First-principles data

Na2NiSe2 (sodium nickel selenide) in Cmc2_1
functional: GGA-PBEsol
bulk elastic modulus: 38 GPa

Ag2Cu7Al3 intermetallic in Imm2
functional: r²SCAN+D3(BJ)-ATM
formation energy: -0.1 eV per atom

Y2Rh3Au intermetallic in R-3m
functional: r²SCAN
lattice constant a: 5.388 Å
lattice parameter c: 13.07 Å

CaCu2Si (calcium copper silicide) in P6_3/mmc, Pt substitutional on Cu, 1-in-16 replacement
functional: HSE12s
N(E) within ~0.4 eV of E_F: 0.274 states/eV per atom

FePt6Ni5 intermetallic in Cmmm, neutral Pt-site vacancy (next to 2 Fe, 6 Ni and 4 Pt), cell size N_atoms = 36
functional: r²SCAN+rVV10
N(E) within ~0.4 eV of E_F: 0.818 states/eV per atom
spin polarization around the Fermi energy: -53.21 %
net μ_spin per cell: 30.09 Bohr magnetons
largest single-site spin moment (m_max): 3.469 Bohr magnetons

NbRuCu intermetallic in I4mm, Ta substitutional on Nb, 1-in-9 replacement
functional: mBEEF
remark: doubtful: it includes the strain energy of another functional's geometry
ΔE_sub: -0.2 eV

LaCu2GaSn intermetallic in P4/nmm, (100) facet, 10.9 Å thick film
functional: SevenNet-0 (machine-learned potential)
remark: doubtful: the cells may differ in a second way, such as a distortion that only some of them made, so their differences needn't come from the stated change
surface energy: 0.9 J m⁻²

wurtz-stannite Ag2HgGeS4
functional: GGA-PBEsol
threshold energy for strong absorption (10 per micrometer): 1.864 eV
power reflection coefficient at 589 nm: 28.37 %
index of refraction n for 589 nm light: 3.157
Im(ñ) at 589 nm: 0.591
index of refraction n for 193 nm light: 2.129
Im(ñ) at 193 nm: 1.730

Co8Si3Ge in Pm
functional: r²SCAN
remark: doubtful
atomic volume: 11 Å³ per atom

Ta2Nb2TiC5 in C2/m
functional: GGA-PBEsol
atomic volume: 11 Å³ per atom

K3Au3As2 (potassium gold arsenide) in R-3m, neutral K antisite on the Au site, relative to the pure elements, supercell of 32 atoms
functional: SevenNet-l3i5 (machine-learned potential)
energy of formation: 0.5 eV

Sr2Ag in C2/m, K substituting for Sr (3-fold site), 1 in 24
functional: HSE
N(E) within ~0.4 eV of E_F: 0.655 states/eV per atom

AuInSb (gold indium antimonide) in F-43m, (110) facet, 9.4 Å thick film
functional: WC
work function Φ: 4.2 eV

WIrO4 (tungsten iridium oxide) in Cmmm
functional: PET-OMat-S (machine-learned potential)
remark: doubtful: it relaxed to a cell whose proportions differ from the given one's by over 8%
atomic volume: 12 Å³ per atom

TiAu2 intermetallic in I4/mmm, (101) facet, 12.7 Å thick film
functional: HISS
N(E) within ~0.2 eV of E_F: 0.315 states/eV per atom
spin polarization around the Fermi energy: 12.84 %
largest single-site spin moment (m_max): 1.221 Bohr magnetons

Mg2GePbP4 in I-4
functional: HSE
atomic volume: 24 Å³ per atom

HfZrCu6 intermetallic in Pmm2, neutral Cu-site vacancy (site 4 of 4), relative to the pure elements, supercell of 32 atoms
functional: r²SCAN+SOC
remark: doubtful: it includes the strain energy of another functional's geometry
energy of formation: 0.9 eV

NiV2O6 (nickel metavanadate) in Amm2
functional: HSEsol
net spin moment: 0.2 μB per atom

Ni3In4 intermetallic in C2/m, (001) facet, 14.7 Å thick film
functional: vdW-DF3-opt2
remark: doubtful: it includes the strain energy of another functional's geometry
surface energy: 1.1 J m⁻²

CdHg3SeTe3 in Amm2, neutral Hg-on-Se antisite, 32-atom cell
functional: r²SCAN
average outward displacement of the defect's nearest neighbors: 0.148 Å
maximum host-atom displacement: 1.823 Å

Ca2Ir2Ga intermetallic in Immm, (100) facet, 4.0 Å thick film
functional: r²SCAN
surface energy: 1.2 J m⁻²

Th3P4-type Pa3As4, Bi substitutional on As, 1-in-16 replacement
functional: rMS-RPBEl
N(E) within ~0.4 eV of E_F: 1.598 states/eV per atom

CrFe2Pt9 intermetallic in P4/mmm, neutral Fe-site vacancy, relative to the pure elements, supercell of 48 atoms
functional: r²SCAN
remark: not the ground state
energy of formation: 1.5 eV

HfZr2 intermetallic in P-62m, Mn substitutional on Zr (next to 6 Hf and 6 Zr), 1-in-24 replacement
functional: r²SCAN
lattice constant a: 5.578 Å
lattice parameter c: 5.104 Å
average distance from the dopant site to its 12 nearest neighbors: 3.154 Å
ΔV_atom/V_atom: -0.876 %